Q: What does HSE12s give for the (110) surface of Hf2ZrCo3 [P4/mmm] (6.6 Å film)?
A: The density of states within about 0.2 eV of the Fermi energy is 0.524 states/eV per atom, the spin polarization near the Fermi level is -18.53 % and the largest local spin magnetic moment μ_spin is 1.868 μ_B.

Q: What does EV93 give for the (010) surface of TiTaMo4 [Cmmm] (4.8 Å film) (remark: doubtful)?
A: The density of states within about 0.2 eV of the Fermi energy is 1.948 states/eV per atom.

Task: estimate the DFT-PBEsol result for the (110) surface of Sc5SiS4 [I4/m] (17.5 Å film).
Answer: density of states within about 0.2 eV of the Fermi energy 0.431 states/eV per atom

Task: estimate the WC result for a (112̄0)-oriented surface of CaYCu₂Ge₂ (calcium yttrium copper germanide) [#164] (4.2 Å film).
Answer: density of states within about 0.2 eV of the Fermi energy 0.568 states/eV per atom

Q: What does DFT-HSE06 give for LaTi₂Rh₂ intermetallic [#139]?
A: The density of states within about 0.2 eV of the Fermi energy is 0.740 states/eV per atom.

Q: What does DFT-PBEsol give for a (101̄0)-oriented surface of VCu₂ intermetallic [#191] (10.7 Å film)?
A: The density of states within about 0.2 eV of the Fermi energy is 0.959 states/eV per atom.

Task: estimate the DFT-HSE06 result for a film with its surfaces parallel to the (001) planes of Zr₃NbBi intermetallic (about 11 Å thick (on the ordered crystal's own axes), with As for the outermost Bi).
Answer: density of states within about 0.2 eV of the Fermi energy 0.730 states/eV per atom

Task: estimate the r²SCAN+rVV10 result for the (100) surface of Zr3Fe [Cmcm] (8.1 Å film).
Answer: density of states within about 0.2 eV of the Fermi energy 0.948 states/eV per atom, spin polarization near the Fermi level -8.27 % and largest local spin magnetic moment μ_spin 2.636 μ_B

Q: What does DFT-PBEsol give for the (110) surface of TiRh4Al5 [P4/mmm] (8.3 Å film)?
A: The density of states within about 0.2 eV of the Fermi energy is 0.529 states/eV per atom.

Q: What does vdW-DF3-opt1 give for PdAu₃Cu₂In₃ intermetallic [#189]?
A: The density of states within about 0.2 eV of the Fermi energy is 0.355 states/eV per atom.

Task: estimate the optPBE-vdW result for a (100) film of Ca2CuFeO3S (about 8 Å thick, with Al for the outermost Fe).
Answer: density of states within about 0.2 eV of the Fermi energy 0.189 states/eV per atom, spin polarization near the Fermi level -54.77 % and largest local spin magnetic moment μ_spin 2.995 μ_B

Task: estimate the DFT-r2SCAN result for a (112̄0)-oriented surface of Hf₂GaN (hafnium gallium nitride) [#166] (9.5 Å film).
Answer: density of states within about 0.2 eV of the Fermi energy 0.381 states/eV per atom

Q: What does DFT-HSE06 give for a (100)-oriented surface of TiFe₂Al₅ intermetallic [#139] (3.9 Å film) (remark: doubtful)?
A: The density of states within about 0.2 eV of the Fermi energy is 0.307 states/eV per atom.

Q: What does DFT (LDA) give for the (100) surface of Y5Sn3 [I4/mcm] (11.9 Å film)?
A: The density of states within about 0.2 eV of the Fermi energy is 1.136 states/eV per atom.

Task: estimate the DFT-r2SCAN result for a (110)-oriented surface of Y₅Pd₄Ga intermetallic [#123] (9.8 Å film).
Answer: density of states within about 0.2 eV of the Fermi energy 0.570 states/eV per atom

Task: estimate the DFT-HSE06 result for a (10-10) film of ScZr2N3 (about 11 Å thick ({211} on the underlying cubic axes)).
Answer: density of states within about 0.2 eV of the Fermi energy 0.261 states/eV per atom